DFT results

Compound, Space group, Case, Functional, Remark, Result
monoclinic Sr2Zn2InGa5, "C2, #5", -, r2SCAN+SOC, -, density of states within about 0.2 eV of the Fermi level 0.322 states/eV per atom
hexagonal Mn4NiC2As, "P-6m2, #187", -, HISS, -, density of states within about 0.2 eV of the Fermi level 0.339 states/eV per atom; spin polarisation near the Fermi level 25.20 %; largest spin moment on one atom 3.847 μB
trigonal Sc2C, "P-3m1, #164", pressure: 8 GPa, DFT-r2SCAN, -, density of states within about 0.2 eV of the Fermi level 0.691 states/eV per atom; mean Fermi velocity 2.184 10⁵ m/s
orthorhombic NbMo, "Cmmm, #65", -, PBEsol+SOC, -, density of states within about 0.2 eV of the Fermi level 0.628 states/eV per atom; mean Fermi velocity 7.484 10⁵ m/s
monoclinic Ba2Pd2Ag, "C2/c, #15", -, DFT-HSE06, -, density of states within about 0.2 eV of the Fermi level 0.349 states/eV per atom
tetragonal Mn2IrNi3Ga2, "P-4m2, #115", -, DFT-PBEsol, doubtful: it relaxed to a cell whose proportions differ from the given one's by over 8%, density of states within about 0.2 eV of the Fermi level 0.560 states/eV per atom; spin polarisation near the Fermi level 16.09 %; largest spin moment on one atom 3.138 μB
MgScRhPt, F-43m, -, DFT-PBEsol, -, density of states within about 0.2 eV of the Fermi level 0.469 states/eV per atom; mean Fermi velocity 4.094 10⁵ m/s; shear modulus (Hill average) 40.20 GPa; Young's modulus (Hill average) 110.4 GPa; elastic constant C11 165.0 GPa; elastic constant C12 134.8 GPa
Mg2Fe3Al, R-3m, -, PBEsol+SOC, -, "density of states within about 0.2 eV of the Fermi level 0.977 states/eV per atom; largest spin moment on one atom 1.980 μB; largest orbital moment on one atom, in size 0.048 μB"
PrAgAl3, I4mm, -, DFT-PBEsol, doubtful, density of states within about 0.2 eV of the Fermi level 1.782 states/eV per atom
SnCd2S2Se, I4mm, -0.75% biaxial strain in the (110) plane, DFT-PBEsol, -, "density of states within about 0.2 eV of the Fermi level 0.166 states/eV per atom; energy relative to the unstrained cell 1.275 meV/atom; mean in-plane stress, positive in tension -1.129 GPa"
hexagonal UAuGa, "P6_3/mmc, #194", -, DFT-HSE06, -, density of states within about 0.2 eV of the Fermi level 0.357 states/eV per atom; spin polarisation near the Fermi level 4.08 %; largest spin moment on one atom 2.579 μB
B2 TiRu, -, -, SCAN, -, density of states within about 0.2 eV of the Fermi level 0.220 states/eV per atom; mean Fermi velocity 7.113 10⁵ m/s
rhombohedral Ta2Al3Ti2, "R-3m, #166", -, OFR2, -, density of states within about 0.2 eV of the Fermi level 0.884 states/eV per atom
orthorhombic Ni3AgCuGa3, "Pmm2, #25", -, DFT-PBEsol, -, density of states within about 0.2 eV of the Fermi level 0.487 states/eV per atom
trigonal CS2, "P-3m1, #164", -, rVV10, -, density of states within about 0.2 eV of the Fermi level 0.429 states/eV per atom; mean Fermi velocity 6.402 10⁵ m/s; energy relative to the Cmce structure 1212 meV/atom
monoclinic W3Mo2Ru3, "Pm, #6", -, M06-SX, -, density of states within about 0.2 eV of the Fermi level 0.516 states/eV per atom
monoclinic Sn2Si4GeC, "Pm, #6", pressure: 4.5 GPa, DFT-HSE06, -, density of states within about 0.2 eV of the Fermi level 0.037 states/eV per atom
tetragonal CoNi2In, "P4/mmm, #123", -, DFT-PBEsol, -, density of states within about 0.2 eV of the Fermi level 1.245 states/eV per atom; mean Fermi velocity 1.953 10⁵ m/s; spin polarisation near the Fermi level -60.22 %; elastic constant C11 167.4 GPa; elastic constant C12 181.0 GPa; elastic constant C13 157.6 GPa
monoclinic TaMo4, "C2/m, #12", -, TM, -, density of states within about 0.2 eV of the Fermi level 0.512 states/eV per atom
IrRu6, R-3m, -, DFT-r2SCAN, -, density of states within about 0.2 eV of the Fermi level 0.993 states/eV per atom
trigonal V2TeSe6, "P-31m, #162", cell parameters taken from Sn2TeSe6, LAK, -, density of states within about 0.2 eV of the Fermi level 0.783 states/eV per atom; spin polarisation near the Fermi level 62.09 %; largest spin moment on one atom 1.655 μB
tetragonal MnCu4Hg5, "P4/mmm, #123", -, MS2, -, density of states within about 0.2 eV of the Fermi level 0.302 states/eV per atom; spin polarisation near the Fermi level -12.29 %; largest spin moment on one atom 4.040 μB
monoclinic Zr2Hf2Ge3, "C2/m, #12", cell parameters taken from Zr2Ti2Ge3, DFT-r2SCAN, -, density of states within about 0.2 eV of the Fermi level 0.454 states/eV per atom
hexagonal Lu3NiGa2In3, "P-62m, #189", -, OFR2, -, density of states within about 0.2 eV of the Fermi level 0.268 states/eV per atom
ScFeMo4, C2/m, -, DFT-r2SCAN, -, density of states within about 0.2 eV of the Fermi level 0.868 states/eV per atom; spin polarisation near the Fermi level 13.70 %; largest spin moment on one atom 2.773 μB
SnNi4S4, I-42m, -, r2SCAN+rVV10, -, density of states within about 0.2 eV of the Fermi level 0.696 states/eV per atom
tetragonal PtAgIr6, "P4/mmm, #123", -, DFT-HSE06, -, density of states within about 0.2 eV of the Fermi level 1.026 states/eV per atom; shear modulus (Hill average) 138.0 GPa; Young's modulus (Hill average) 362.6 GPa; elastic constant C11 480.2 GPa; elastic constant C12 253.3 GPa; elastic constant C13 244.2 GPa
cubic MoPt3, "Pm-3m, #221", (001) in-plane biaxial strain of -1.5%, DFT-r2SCAN, -, density of states within about 0.2 eV of the Fermi level 0.687 states/eV per atom; spin polarisation near the Fermi level 68.21 %; largest spin moment on one atom 1.665 μB
rhombohedral TaW2N3, "R32, #155", cell parameters taken from TaV2N3, DFT-PBEsol, -, density of states within about 0.2 eV of the Fermi level 0.385 states/eV per atom; shear modulus (Hill average) 279.3 GPa; Young's modulus (Hill average) 727.1 GPa; elastic constant C11 930.6 GPa; elastic constant C12 358.0 GPa; elastic constant C13 459.2 GPa
Zr3Pd2Cu, Cmmm, on the lattice of Zr3Co2Cu, DFT-r2SCAN, -, density of states within about 0.2 eV of the Fermi level 1.012 states/eV per atom
tetragonal LuCoGa5, "P4/mmm, #123", -, DFT-HSE06, -, density of states within about 0.2 eV of the Fermi level 0.208 states/eV per atom
rhombohedral Hf3Ru4Al, "R-3m, #166", -, DFT (LDA), -, density of states within about 0.2 eV of the Fermi level 0.406 states/eV per atom